Calculated properties

compound	system	method	remark	base-10 logarithm of the equilibrium fractional coverage of the intact adsorbate at 250 °C, without reactions
TiN(111), with a full layer of O in the places of the next N, and H on one O in three, carrying the product of O-H* + RuCpEt(CO)2 → O-RuEt(CO)2* + CpH	H2 adsorbed, in-plane cell area 0.93 nm², pressure of the gas 10 Pa	transition-state theory on optB88-vdW//r2SCAN+rVV10	not checked against measurements; the precursor's own reaction is doubtful	-7.4
a-HfO$_{2}$ (6.7 OH/nm²)	(cyclopentadienyl)tris(dimethylamido)hafnium adsorbed on a full inhibitor layer of trimethoxy(phenyl)silane (bound by SiPh(OMe)3 + H* → SiC8H11O2* + CH4O; 2.5 per nm²), in-plane cell area 1.19 nm², pressure of the gas 10 Pa	transition-state theory on optB88-vdW//r2SCAN+rVV10	not checked against measurements; one patch of a glass that a learned potential made; with estimated vibrations	-5.9